[HSE06] Tl3AsSe4 (Pnma): calculated band gap = 1.55 eV